Simulation summary

Crystal; Space group; Case; Theory; Result
Mo2SSe3; -; sheet, -0.8% biaxial strain in its plane; r²SCAN; electron effective mass 0.53 m_e
hexagonal intermetallic LaRu₃Pb₂; P6/mmm; -; PET-OMat-S (machine-learned potential); bulk modulus 120 GPa